Simulation summary

| Compound | Symmetry | System | Theory | Remark | Lowest stable defect charge state [e] |
|---|---|---|---|---|---|
| wurtzite aluminium nitride | P6$_3$mc, #186 | Cr-for-Al substitution | r²SCAN with HSE06 band edges | this method missed its lab check | -2 |
| 3R-moly disulfide | - | F-for-S substitution, Wyckoff 3a site, 3-fold coordinated by Mo, mean neighbour distance 2.40 Å | r²SCAN+rVV10 with HSE06 band edges | a charge may not be stable; this method missed its lab check | -1 |
| sinoite (disilicon dinitride oxide) | - | K-for-Si substitution | DD-RSH-CAM | - | -3 |
| 4H-carborundum | - | Mg-for-Si substitution, Wyckoff 2a site, 4-fold coordinated by C, mean neighbour distance 1.88 Å | DFT-HSE06 | a lower state may be missing | -2 |
| fluorite calcium difluoride | - | interstitial O | DD-RSH-CAM | a lower state may be missing; the guest may have taken a host atom's site; this method missed its lab check | -2 |
| zirconium(IV) oxide | Pca2$_1$, #29 | Gd-for-Zr substitution | r²SCAN with HSE06 band edges | this method missed its lab check | -1 |
| h-BN | P63/mmc | Si on N's site | DD-RSH-CAM | a charge may not be stable; this method missed its lab check | -2 |
| alpha-quartz SiO2 | P3221 | interstitial Cr | r²SCAN with HSE06 band edges | a lower state may be missing; a further charge may be stable | -2 |